{"formula": "FrSeF₆", "sg": "R3̄m", "xc": "DFT-HSE06", "calculated Eg (direct) [eV]": 1.91, "calculated Eg^SOC [eV]": 1.77}
{"formula": "TiVO₄", "sg": "P2₁/c", "xc": "r2SCAN+U", "calculated Eg (direct) [eV]": 0.87}
{"formula": "Ra₂SrUO₆", "sg": "P2₁/c", "xc": "DFT-HSE06", "calculated Eg (direct) [eV]": 4.18, "calculated Eg^SOC [eV]": 3.75, "calculated lowest direct energy gap with spin–orbit effects [eV]": 3.78}
{"formula": "Sc₂OCl₂", "sg": "C2/m", "xc": "DFT-HSE06", "calculated Eg (direct) [eV]": 0.61}
{"formula": "Rb₂NaVSe₄", "sg": "Fddd", "xc": "DFT-HSE06", "calculated Eg (direct) [eV]": 2.21, "calculated Eg^SOC [eV]": 2.20}
{"formula": "Si(SeO₃)₂", "sg": "P2₁/c", "xc": "DFT-r2SCAN", "calculated Eg (direct) [eV]": 5.12}
{"formula": "CsDy2Ag3Te5", "sg": "Cmcm", "xc": "DFT-HSE06", "remark": "4f levels left out", "calculated Eg (direct) [eV]": 1.76, "calculated Eg^SOC [eV]": 1.44, "calculated lowest direct energy gap with spin–orbit effects [eV]": 1.57}
{"formula": "Ba₂MnF₆", "sg": "I4/mmm", "xc": "DFT-HSE06", "calculated Eg (direct) [eV]": 5.24}
{"formula": "NaVP2S6", "sg": "Fdd2", "xc": "DFT-HSE06", "calculated Eg (direct) [eV]": 2.43}
{"formula": "alpha-PbO2-type titanium dioxide", "observed": "TiO2 (anatase, I41/amd): smallest direct gap 3.5 eV", "xc": "GW (G0W0 from r2SCAN)", "calculated Eg (direct) [eV]": 4.30, "quasi-particle pole strength at the valence band top": 0.73, "Z factor at the conduction band edge": 0.73}
{"formula": "Ba₆RhP₂Br₃", "sg": "C2/m", "xc": "DFT-HSE06", "calculated Eg (direct) [eV]": 2.01, "calculated Eg^SOC [eV]": 1.99}
{"formula": "Fe(PO₄)F", "sg": "C2/c", "xc": "DFT-HSE06", "calculated Eg (direct) [eV]": 0.48}